Calculated properties

## BN (boron nitride) (P6₃/mmc), +1% biaxial strain in the (0001) plane, other dimensions held
DFT (LDA) results
energy relative to the unstrained cell: 5.485 meV/atom
mean in-plane stress, positive in tension: 10.97 GPa